With DFT (PBEsol), we obtain for a (11-20)-oriented surface of ordered PbS<sub>0.6</sub>Se<sub>0.2</sub>Te<sub>0.2</sub> (space group #160) (6.4 Å film) a γ<sub>surf</sub> of 0.50 J/m².